Simulation summary

With ωB97X-D3(BJ), we obtain for the first-order saddle point on the gas-phase ligand-exchange pathway from MoO2Br2 + BCl3 to MoO2BrCl + BBrCl2 (singlet PES, step 2/2) a boron–bromine distance for the bond that the reaction forms of 2.00 Å and a Mayer bond index of the B-Br bond that the reaction creates of 1.00.
With ωB97X-D3(BJ), we obtain for the first-order saddle point on the gas-phase ligand-exchange pathway from BBr3 + BH3 to BHBr2 + BH2Br (singlet PES, step 2/2) a boron–bromine distance for the bond that the reaction forms of 1.94 Å and a Mayer bond index of the B-Br bond that the reaction creates of 1.16.
With ωB97X-D3(BJ), we obtain for the pre-reaction complex for the gas-phase abstraction reaction BBr3 + SiH3 → BBr2 + SiH3Br (S = 1/2) a scissile B–Br bond distance of 1.94 Å, a Mayer bond order of the B–Br bond broken in the reaction of 1.23, a silicon–bromine distance for the bond that the reaction forms of 3.14 Å and a Mayer bond index of the Si-Br bond that the reaction creates of 0.10.
With PBE0-D3(BJ), we obtain for gaseous BBr a d(B-Br), centre to ligand of 1.889 Å, an IAO charge on the central B of -0.08 e and a Bader partial charge on the B centre of 0.66 e.